Q: What does AM05 give for HfNbC2 [I41/amd]?
A: The density of electronic states g(E) within roughly 0.2 eV on either side of the Fermi level is 0.267 states/eV per atom.

Q: What does DFT-r2SCAN give for B2 LaCd?
A: The density of electronic states g(E) within roughly 0.2 eV on either side of the Fermi level is 1.325 states/eV per atom and the mean Fermi speed is 2.962 10⁵ m/s.

Measurements on unstrained Rb (Im-3m) find a plasma energy of 3.65 eV (from optical plasma edge, core polarisation neglected).
Q: What does DFT-r2SCAN give for body-centered cubic Rb ((111) biaxial strain, ε$_∥$ = +2.4%, ε$_⊥$ = 0)?
A: The density of electronic states g(E) within roughly 0.2 eV on either side of the Fermi level is 0.834 states/eV per atom, the mean Fermi speed is 8.224 10⁵ m/s, the polarization-averaged intraband plasma energy is 3.753 eV, the in-plane Drude plasma frequency is 3.755 eV, the c-axis unscreened plasma energy is 3.749 eV and the ρ$_{0λ}$ averaged over transport directions is 27.38 10⁻¹⁶ Ω m².

Q: What does DFT (LDA) give for LuNi2 Laves phase [Fd-3m]?
A: The density of electronic states g(E) within roughly 0.2 eV on either side of the Fermi level is 0.577 states/eV per atom.

Task: estimate the DFT-PBE result for TaWSi [P3m1] (on the lattice of TaNbSi).
Answer: density of electronic states g(E) within roughly 0.2 eV on either side of the Fermi level 0.533 states/eV per atom and mean Fermi speed 5.802 10⁵ m/s

Q: What does DFT (LDA) give for In [I4/mmm] (at 2 GPa)?
A: The density of electronic states g(E) within roughly 0.2 eV on either side of the Fermi level is 0.377 states/eV per atom and the mean Fermi speed is 16.68 10⁵ m/s.

Task: estimate the WC result for RuO$_2$ [P4$_2$/mnm] (at 1.5 gigapascals).
Answer: density of electronic states g(E) within roughly 0.2 eV on either side of the Fermi level 0.551 states/eV per atom

Q: What does DFT-PBEsol give for nickeline (NiAs) [P63/mmc] (+2% biaxial strain in the (0001) plane)?
A: The density of electronic states g(E) within roughly 0.2 eV on either side of the Fermi level is 0.621 states/eV per atom, the mean Fermi speed is 5.115 10⁵ m/s, the polarization-averaged intraband plasma energy is 6.457 eV, the in-plane Drude plasma frequency is 6.542 eV, the c-axis unscreened plasma energy is 6.284 eV and the ρ$_{0λ}$ averaged over transport directions is 7.871 10⁻¹⁶ Ω m².

Task: estimate the DFT-PBEsol result for NbCu [P63/mmc] (remark: doubtful).
Answer: density of electronic states g(E) within roughly 0.2 eV on either side of the Fermi level 0.595 states/eV per atom

Task: estimate the PW91 result for HfWVC$_3$ [P3m1].
Answer: density of electronic states g(E) within roughly 0.2 eV on either side of the Fermi level 0.461 states/eV per atom

Task: estimate the DFT-PBEsol result for B2 ZrRu [Pm-3m].
Answer: density of electronic states g(E) within roughly 0.2 eV on either side of the Fermi level 0.304 states/eV per atom, mean Fermi speed 6.448 10⁵ m/s, Voigt–Reuss–Hill shear modulus 85.66 GPa, Hill-averaged Young's modulus 224.7 GPa, C11 356.8 GPa and C12 120.0 GPa

Q: What does DFT-r2SCAN give for hexagonal VSi$_2$?
A: The density of electronic states g(E) within roughly 0.2 eV on either side of the Fermi level is 0.548 states/eV per atom.